Calculated properties

bare Mo(110) versus amorphous SiO2 with 4.1 F per nm², initial uptake of Mo(CO)6 with no inhibitor, precursor at 10 Pa by transition-state theory on optB88-vdW//r2SCAN+rVV10 (no better than guessing on published processes) (remark: r2SCAN+rVV10 missed its lab check on sticking probabilities; first steps on ideal surfaces, not a film's selectivity; one patch of a glass that a learned potential made; the slab has a lower form; this approach missed its lab check on selectivity; uptake on Mo(110) may be too high; uptake on fluorinated SiO2 may be too low) -> log10 of the uptake rate on Mo(110) over that on fluorinated SiO2 (150 °C) 12.9, log10 of the uptake rate on Mo(110) over that on fluorinated SiO2 (250 °C) 10.9, log10 of the uptake rate on Mo(110) over that on fluorinated SiO2 (350 °C) 9.6